DFT results

Q: What does r²SCAN+rVV10 give for a 2-atom Ta cluster on bare NiSi(010), in the setting Pnma, whose b is the shortest axis (lowest form found, including any reaction with the surface) (remark: may include a change of the surface itself; it reacts with the surface, and a lower structure may well be missing; the thin slab distorts; the surface is metastable, as it has a lower form)?
A: The d_min(Si_surf) is 2.47 Å and the cluster charge by Bader (QTAIM) partitioning is 2.25 e.